Crystal; Case; Functional; Remark; Shortest F_ads–Co_surf bond distance [Å]
F adatom on Co(0001) with 1 ML of fcc-site H; coverage 1.19 per nm²; RPBE; at best metastable, as a reacted form is lower in r2SCAN+rVV10; 2.13